We ran r²SCAN on Mn₂SiC [#166] and found that its net spin moment is 0.0 μB/atom.